DFT results

We ran r2SCAN+rVV10 on a surface Al atom (bonded to 5 O, and to Cl of the adsorbate; 0.2 Å below the adsorbate-free surface's top heavy atom; one of 2 alike) beside intact adsorbed HfCl4 on clean (1-102)-oriented α-Al2O3 surface (adsorbed at an areal density of 0.82/nm²) and found that its shortest Al–O bond is 1.78 angstrom, its largest bonded Al–O distance is 2.03 angstrom and its distance from surface Al to the bonded Cl atom of the adsorbate is 2.36 angstrom.